compound  symmetry  theory  result
BaCaAg2AsP  C2/m  DFT (r2SCAN)  mean As–neighbor distance (3 nearest neighbors) 2.638 Å; mean P–neighbor distance (3 nearest neighbors) 2.545 Å
Al2B4AsP5  Cm  hybrid DFT (HSE06)  mean As–neighbor distance (3 nearest neighbors) 2.090 Å; mean P–neighbor distance (3 nearest neighbors) 2.092 Å
Na4Be4As3P  Imm2  DFT (r2SCAN)  mean As–neighbor distance (3 nearest neighbors) 2.194 Å
V2CAsP  P2/m  rVV10  mean As–neighbor distance (3 nearest neighbors) 2.564 Å; mean P–neighbor distance (3 nearest neighbors) 2.427 Å